PBEsol+DMFT run on niobium (Nb) [Cccm, #66], (001)-oriented surface, 4.8 Å thick layer finished: calculated electronic band gap = 0.00 eV [experiment: bulk Nb (Im-3m): band gap 0 eV (a metal, no gap)]
HSE06 run on Ge3NiPt2Ti3 [Imm2, #44] finished: calculated electronic band gap = 1.09 eV
PBEsol+DMFT run on GaGeMn2 [I4mm, #107], (100)-oriented surface, 5.4 Å thick layer finished: calculated electronic band gap = 0.00 eV
HISS run on Pd4Te [P-42_1c, #114], (110)-oriented surface, 15.2 Å thick layer finished: calculated electronic band gap = 0.00 eV